First-principles data

cubic CaAu₅ (F4̄3m) was studied in r2SCAN meta-GGA, where its formation energy equals -0.44 eV per atom.